According to DFT (PBEsol), Co diffusion along the Σ5 (001) twist grain boundary in fcc Cu (remark: the same calculation in r2SCAN missed its lab check) has an energy difference between substitutional Co and the most stable state of Co there of 0.00 eV, an energy of the Co_Cu–v_Cu pair above the most favourable Co configuration there of 0.52 eV and an excess energy of interstitial or interstitialcy Co over the most favorable Co state there of 0.61 eV.